First-principles data

We ran PET-MAD-S 1.6 (machine-learned potential) on La3Au3Sb2AsH3 [R3] and found that its bulk modulus is 70 GPa.

When TiAu2 [I4/mmm] (+1.2% biaxial strain in the (100) plane) is calculated with MACE-MPA-0 (machine-learned potential), the lowest optical phonon at the zone centre (negative if imaginary) is 107.7 cm⁻¹.

When AuInSb2 [Pmm2] is calculated with GGA-PBEsol, the density is 9.806 g/cm³, the mean distance to the nearest neighbour is 3.051 Å, the lattice constant a is 3.178 Å and the mean distance from the Sb site to its first shell of neighbours is 3.319 Å.

When CuAuAg4 [C2/m] is calculated with GGA-PBEsol (remark: doubtful: the cell and its end members may not have kept one structure), the energy of mixing from AuAg2 and CuAg2 in the Immm structure is 13.33 meV/atom.

When MnPd2 [C2/m] is calculated with r²SCAN (remark: not the ground state), the density of states within about 0.2 eV of the Fermi level is 0.367 states/eV per atom, the spin polarisation near the Fermi level is -24.16 % and the largest spin moment on one atom is 4.259 μB. Experiment gives MnPd2 (orthorhombic, Pnma) an ordered moment of 4 μB (powder, for Mn, sample with 32 at% Mn, neutron diffraction).

We ran PBEsol on HSE06 bands with spin–orbit coupling on Al2PBi [I-42d] (-3% uniaxial strain along [001]) (remark: doubtful) and found that its electron mobility at 300 K (mean over directions) is 526.0 cm²/(V s), its electron mobility at 300 K (along the stress) is 172.3 cm²/(V s), its electron mobility at 300 K (across the stress, on average) is 702.9 cm²/(V s), its hole mobility at 300 K (mean over directions) is 628.2 cm²/(V s) and its hole mobility at 300 K (across the stress, on average) is 430.8 cm²/(V s).

We ran DFT-LDA on MoAu [Pmmn] and found that its formation energy is 0.18 eV per atom.

When NaZnP [P63/mmc] is calculated with DFT-LDA, the formation energy is -0.44 eV per atom.

When Ni3Ge [P63/mmc] (-2.4% uniaxial strain along [1-100]) is calculated with GGA-PBEsol, the volume is 10.9 Å³ per atom.

We ran PET-OMAD-S (machine-learned potential) on In2Ga2NSb3 [P3m1] (remark: without LO-TO splitting) and found that its highest zone-center phonon frequency is 493 cm⁻¹.

When Mo2CuAl [P4/mmm] is calculated with PET-OMat-S (machine-learned potential), the formation energy is -0.01 eV per atom.

We ran v2-sregTM on TiB [Pnma] and found that its density of states within about 0.4 eV of the Fermi level is 0.522 states/eV per atom.

We ran r2SCAN+D3(BJ)-ATM on L12 Pd3Cu (remark: doubtful) and found that its mean Fermi velocity is 3.373 10⁵ m/s.

When Cu2CdSnS2Te2 [Fmm2] (at 2 GPa) is calculated with PET-OMat-S (machine-learned potential) (remark: without LO-TO splitting), the highest zone-center phonon frequency is 288 cm⁻¹.

We ran GGA-PBEsol on KAgZn3O4 [Cm] (+0.8% biaxial strain in the (010) plane) and found that its energy relative to the unstrained cell is 0.800 meV/atom and its mean in-plane stress, positive in tension is 1.196 GPa.

When CsSnCl3 [Pnma] is calculated with PET-OMAD-S+D3(BJ) (machine-learned potential), the bulk modulus is 21 GPa.

When RbCl2F [P4/mmm] (-0.5% uniaxial strain along [100]) is calculated with B3LYP, the volume is 28.9 Å³ per atom.

We ran SCAN on ordered Ga0.25Al0.75As0.75Sb0.25 [P3m1] and found that its volume is 24.3 Å³ per atom.

When MgHfSb [P4/nmm] is calculated with r²SCAN, the resistivity times mean free path, ρλ (along c) is 272.5 10⁻¹⁶ Ω m².

We ran r²SCAN on Ga4CN2O [I-42m] (on the lattice of Al4CN2O) and found that its mean distance to the nearest neighbour is 1.900 Å and its mean distance from the Ga site to its 4 nearest neighbours is 1.915 Å.

When Mn2IrIn [F-43m] is calculated with optB88-vdW (remark: not the ground state), the net magnetic moment is 1.88 μB per atom.

We ran vdW-DF2 on TiPtZn [Cmcm] and found that its density of states within about 0.2 eV of the Fermi level is 0.626 states/eV per atom.

We ran GLLB-SC on PNO [Cc] and found that its computed band gap is 8.45 eV.

When ordered Ba0.5Sr0.5F [R-3m] is calculated with SCAN, the computed band gap is 0.00 eV.